{"compound": "gas-phase reaction CH2CHCHCHCCH → CH2CHCHCCCH + H", "method": "RPBE//PBE0-D3(BJ)", "remark": "not checked against measurements", "enthalpy of reaction at 298 K [kJ mol⁻¹]": 375.3}
{"compound": "Al on Ga's site with added H near the interface of amorphous SiO2 on amorphous InGaZnO4", "system": "0.3 Å into the amorphous InGaZnO4 from interface 1", "method": "r²SCAN", "remark": "one site in one model; not checked against measurements", "passivation reaction energy referenced to H2 molecules, with the Fermi level at mid-gap of amorphous InGaZnO4 (negative = exothermic) [eV]": -1.62}
{"compound": "electron-impact ion-pair formation from gas-phase MoCl5(NCO) giving MoCl4(NCO)⁺ and Cl⁻", "method": "B2GP-PLYP-D3(BJ)//ωB97X-D3(BJ)", "remark": "not checked against measurements", "thermochemical threshold Eth(0 K) [eV]": 6.75}
{"compound": "the gas-phase dissociative ionization e⁻ + SiMe2(NCO) → SiMe2 + NCO⁺ + 2 e⁻", "method": "ωB97M-V//ωB97X-D3(BJ)", "remark": "not checked against measurements", "thermochemical threshold Eth(0 K) [eV]": 15.61}